DFT results

r2SCAN with spin–orbit coupling run on perovskite calcium metaplumbate (remark: The undoped crystal's own electrons and holes change the coefficient by 10 μV/K or more up to 10¹⁸ per cm³ at 900 K, and the second set's often at heavier doping and lower temperature too. Those values hang on the gap, and on giving electrons and holes the same relaxation time. r2SCAN usually makes a gap too narrow. HSE06 gives these bands a gap of 1.70 eV) finished: ni(900 K) = 9.7e+16 cm^-3
r2SCAN with spin–orbit coupling run on Se2 Sm1 Tl1 (R-3m, No. 166) finished: ni(900 K) = 1.9e+16 cm^-3
HSE06 with spin–orbit coupling run on Mo2 Se6 W1 (P3m1, No. 156) finished: ni(900 K) = 4.5e+16 cm^-3
r2SCAN with spin–orbit coupling run on Cu4 P10 Sn1 (R3m, No. 160) (remark: The undoped crystal's own electrons and holes change the coefficient by 10 μV/K or more up to 10¹⁸ per cm³ at 600 K and up to 10¹⁹ at 900 K, and the second set's often at heavier doping and lower temperature too. Those values, of which some even have their sign reversed, hang on the gap, and on giving electrons and holes the same relaxation time. r2SCAN usually makes a gap too narrow. HSE06 gives these bands a gap of 1.04 eV) finished: ni(300 K) = 5.6e+13 cm^-3, ni(600 K) = 1e+17 cm^-3, ni(900 K) = 2e+18 cm^-3
HSE06 with spin–orbit coupling run on NaBaBi (P-62m) finished: ni(300 K) = 1.6e+14 cm^-3, ni(600 K) = 6.6e+16 cm^-3, ni(900 K) = 8e+17 cm^-3
r2SCAN with spin–orbit coupling run on tetragonal bismuth titanate finished: ni(900 K) = 6.2e+15 cm^-3
HSE06 with spin–orbit coupling run on Nb2 Pd1 S6 (C2/m, No. 12) finished: ni(300 K) = 2.6e+19 cm^-3, ni(600 K) = 7.6e+19 cm^-3, ni(900 K) = 1.3e+20 cm^-3
HSE06 hybrid DFT run on trigonal holmium trihydride finished: ni(300 K) = 1.6e+17 cm^-3, ni(600 K) = 2.6e+18 cm^-3, ni(900 K) = 8.3e+18 cm^-3
HSE06 with spin–orbit coupling run on CoAuSe2 (R-3m) finished: ni(300 K) = 1.7e+16 cm^-3, ni(600 K) = 1.6e+18 cm^-3, ni(900 K) = 1e+19 cm^-3
HSE06 with spin–orbit coupling run on Ag2 Cd1 Ge1 Se3 Te1 (Cm, No. 8) finished: ni(600 K) = 2.2e+16 cm^-3, ni(900 K) = 4.1e+17 cm^-3
r2SCAN with spin–orbit coupling run on Sn1 Te4 Y4 (C2/m, No. 12) (remark: The undoped crystal's own electrons and holes change the coefficient by 10 μV/K or more up to 10²⁰ per cm³ at 300 K, up to 10²⁰ at 600 K and up to 10²⁰ at 900 K, and the second set's often at heavier doping and lower temperature too. Those values, of which some even have their sign reversed, hang on the overlap, and on giving electrons and holes the same relaxation time. r2SCAN can close a real gap. HSE06 gives these bands no gap) finished: ni(300 K) = 1.1e+20 cm^-3, ni(600 K) = 1.3e+20 cm^-3, ni(900 K) = 1.7e+20 cm^-3
r2SCAN with spin–orbit coupling run on BaPdAs2 (Cmcm) (remark: The undoped crystal's own electrons and holes change the coefficient by 10 μV/K or more up to 10²¹ per cm³ at 300 K, up to 10²¹ at 600 K and up to 10²¹ at 900 K, and the second set's often at heavier doping and lower temperature too. Those values, of which some even have their sign reversed, hang on the overlap, and on giving electrons and holes the same relaxation time. r2SCAN can close a real gap. HSE06 gives these bands no gap) finished: ni(300 K) = 2.2e+21 cm^-3, ni(600 K) = 2.2e+21 cm^-3, ni(900 K) = 2.3e+21 cm^-3
HSE06 with spin–orbit coupling run on Cd1 O3 Pb1 (Pnma, No. 62) finished: ni(600 K) = 2.4e+16 cm^-3, ni(900 K) = 7e+17 cm^-3
r2SCAN with spin–orbit coupling run on BaAgScS3 (P21/m) (remark: The undoped crystal's own electrons and holes change the coefficient by 10 μV/K or more up to 10¹⁸ per cm³ at 900 K, and the second set's often at heavier doping and lower temperature too. Those values hang on the gap, and on giving electrons and holes the same relaxation time. r2SCAN usually makes a gap too narrow. HSE06 gives these bands a gap of 1.66 eV) finished: ni(600 K) = 3e+15 cm^-3, ni(900 K) = 1.7e+17 cm^-3
HSE06 hybrid DFT run on Cu1 Ge1 Tm1 (P63/mmc, No. 194) finished: ni(300 K) = 9.4e+20 cm^-3, ni(600 K) = 9.9e+20 cm^-3, ni(900 K) = 1.1e+21 cm^-3
HSE06 with spin–orbit coupling run on In2GeS4 (Pnma) finished: ni(900 K) = 1.5e+16 cm^-3